DFT results

Calculations on trigonal CsSc$_{3}$Zr$_{4}$N$_{8}$ in P3m1 with r2SCAN+rVV10 yield a bulk modulus of 184 GPa. With r2SCAN+U, we obtain for rhombohedral La$_{2}$CoGaO$_{6}$ in R$\bar{3}$ a bulk modulus of 195 GPa. With r2SCAN meta-GGA, we obtain for hexagonal ScHf$_{3}$Ti$_{5}$ in P$\bar{6}$2m a bulk modulus of 100 GPa. With r2SCAN+U+rVV10, we obtain for orthorhombic Fe(NO$_{3}$)$_{2}$ in Pbca a bulk modulus of 44 GPa. Calculations on monoclinic VO$_{2}$F·H$_{2}$O in Pc with r2SCAN+rVV10 yield a bulk modulus of 43 GPa. With r2SCAN meta-GGA, we obtain for trigonal Ba$_{24}$Ir(BO$_{3}$)$_{8}$P$_{7}$ in P3m1 a bulk modulus of 48 GPa. With r2SCAN meta-GGA, we obtain for cubic Fe$_{2}$Pt$_{6}$Be in Fm$\bar{3}$m a bulk modulus of 213 GPa. With r2SCAN+rVV10, we obtain for CsInS2 in C2/c a bulk modulus of 28 GPa. With r2SCAN meta-GGA, we obtain for orthorhombic Lu$_{2}$ZnSe$_{4}$ in Pnma a bulk modulus of 61 GPa. With r2SCAN+rVV10, we obtain for orthorhombic ThSnSe$_{3}$ in Cmcm a bulk modulus of 65 GPa. With r2SCAN+D4, we obtain for orthorhombic GaTeI in Pnma a bulk modulus of 17 GPa. Calculations on trigonal RhCu$_{3}$H in P3m1 with r2SCAN meta-GGA yield a bulk modulus of 176 GPa. With r2SCAN+rVV10, we obtain for monoclinic CsKBiS$_{2}$ in Pc a bulk modulus of 12 GPa. Calculations on hexagonal Hf$_{3}$GeB$_{4}$ in P$\bar{6}$m2 with GGA-PBEsol yield a bulk modulus of 207 GPa. Calculations on tetragonal NaLiMg$_{4}$Ga$_{2}$Te$_{8}$ in P$\bar{4}$2m with r2SCAN+rVV10 yield a bulk modulus of 34 GPa. Calculations on hexagonal Ni$_{9}$Cu$_{3}$Ge$_{4}$P$_{2}$ in P$\bar{6}$2m with r2SCAN meta-GGA yield a bulk modulus of 177 GPa.